Calculated properties

GGA-PBEsol run on ZrPtGe (space group Pnma), +0.5% biaxial strain in the (001) plane finished: DOS within ~0.4 eV of EF = 0.294 states/eV per atom, E(ε) − E(0) = 0.747 meV/atom, average in-plane stress (σxx + σyy)/2 (tensile > 0) = 1.573 GPa
rev-vdW-DF2 run on hexagonal Ge2Bi2Te5 (space group P-3m1, #164), -2.4% biaxial strain in the (0001) plane, other dimensions held (remark: doubtful: the gap is so narrow that the bands may be inverted) finished: average electron effective mass = 0.12 mₑ
MACE-MPA-0 (machine-learned potential) run on In3Al2Sb3As2 (space group Cm, #8), +1% biaxial strain in the (001) plane finished: volume per atom = 30.8 Å³ per atom
LDA run on Cu2InBi (space group P4mm), on the lattice of Ni2InBi finished: DOS within ~0.2 eV of EF = 0.312 states/eV per atom, avg. Fermi velocity vF = 10.18 10⁵ m/s
SOGGA run on K2HgSiTe4 (space group P4/nbm, #125), P-42m order with 100% unlike pairs (remark: doubtful) finished: average electron effective mass = 0.38 mₑ
AM05 run on Ta2VFe3 (space group P63/mmc) finished: DOS within ~0.4 eV of EF = 1.256 states/eV per atom, spin polarization P close to the Fermi level = -10.31 %, highest spin moment of any atom = 1.377 Bohr magnetons
GGA-PBEsol run on double perovskite Sr2NiReO6 finished: magnetization M = 0.10 μ_B/atom
AM05 run on YGaBr6 (space group Fm-3m, #225) finished: formation enthalpy = -1.20 eV/atom
PET-OMat-S (machine-learned potential) run on Ca2IrPdZn (space group Imm2, #44) finished: volume per atom = 21.1 Å³ per atom
rev-vdW-DF2 run on Ta5VCoSb (space group Pmm2, #25) finished: DOS within ~0.2 eV of EF = 1.245 states/eV per atom, spin polarization P close to the Fermi level = 21.03 %, highest spin moment of any atom = 0.680 Bohr magnetons
PET-OMat-S (machine-learned potential) run on Ca2MgHg4Ga3 (space group P-4m2, #115) (remark: without LO-TO splitting) finished: highest phonon wavenumber at q = 0 (without LO–TO splitting) = 194 cm^-1
HSE12s run on Y2PdMn3Ga4 (space group P-4m2, #115) finished: magnetization M = 1.29 μ_B/atom
MACE-MPA-0 (machine-learned potential) run on Ge3Se4 (space group C2/m, #12), -0.8% biaxial strain in the (010) plane finished: E(ε) − E(0) = 0.662 meV/atom, average in-plane stress (σxx + σyy)/2 (tensile > 0) = -0.563 GPa
EAM (force field) run on Co3Ni5 (space group Pmm2, #25) finished: lowest optical phonon frequency at Γ (imaginary shown as negative) = 94.98 cm^-1
SOGGA run on AlB4N2P3 (space group R3m, #160) (remark: doubtful: it includes the strain energy of another functional's geometry) finished: formation enthalpy = -0.25 eV/atom
SevenNet-l3i5 (machine-learned potential) run on BaY2S2 (space group I4/mmm, #139) (remark: doubtful: it relaxed to a cell whose proportions differ from the given one's by over 8%; without LO-TO splitting) finished: highest phonon wavenumber at q = 0 (without LO–TO splitting) = 311 cm^-1
r2SCAN-L run on MgPdNiIn (space group F-43m, #216) finished: DOS within ~0.2 eV of EF = 0.500 states/eV per atom, avg. Fermi velocity vF = 7.077 10⁵ m/s
sX-LDA run on Mg2Sc2Cu (space group I4/mmm, #139) finished: computed electronic band gap = 0.00 eV
r²SCAN run on BaZn2Bi2 (space group I4/mmm, #139), +1.5% uniaxial strain along [110], other dimensions held finished: DOS within ~0.2 eV of EF = 0.250 states/eV per atom, uniaxial stress σ (positive in tension) = 0.783 GPa
rev-vdW-DF2 run on W2VSnS8 (space group Imm2, #44) finished: magnetization M = 0.09 μ_B/atom
PET-MAD-S 1.6+D3(BJ) (machine-learned potential) run on FrCsNaSb (space group P-3m1) finished: bulk modulus B = 13 GPa
rVV10 run on C10H10Cl2ZnN6O2 (space group P-1) finished: formation enthalpy = -0.34 eV/atom
MACE-MPA-0 (machine-learned potential) run on Au5SnAs2 (space group Immm, #71) (remark: doubtful: it relaxed to a cell whose proportions differ from the given one's by over 8%) finished: shear modulus (VRH average) = 9.50 GPa, Hill-averaged Young's modulus = 27.49 GPa, νH = 0.447, isotropic aggregate VP = 2.796 km/s, shear sound speed (polycrystalline) = 0.866 km/s, θD^el = 107.3 K
LDA run on Y2Cu4Bi5 (space group I4/mmm, #139) finished: computed electronic band gap = 0.00 eV